HSE06 gives monoclinic UO2(H2AsO4)2·H2O (C2/c) a computed least direct gap of 4.82 eV, a computed band gap with spin-orbit coupling of 4.56 eV and a computed least direct gap with spin-orbit coupling of 4.56 eV.
r²SCAN gives Li5SbS4 (Immm) a computed least direct gap of 1.91 eV and a computed band gap with spin-orbit coupling of 1.52 eV.